Computed values

Crystal; Symmetry; Case; Theory; Remark; Highest phonon wavenumber at q = 0 (without LO–TO splitting) [1/cm]
tetragonal AgCuIn₂Se₄; I4̄, No. 82; -; DFT-PBEsol; without LO-TO splitting; 209
orthorhombic Mo₃In; Cmmm, No. 65; -; DFT-PBEsol; without LO-TO splitting; 249
tetragonal ordered In₀.₅Ga₀.₅BN₂; I4̄2m, No. 121; -; PET-OMAD-S (machine-learned potential); without LO-TO splitting; 902
orthorhombic ordered Cd₀.₆Zn₀.₄Se₀.₄Te₀.₆; Imm2, No. 44; (010) plane strained biaxially by -2%; Stillinger-Weber (force field); without LO-TO splitting; 311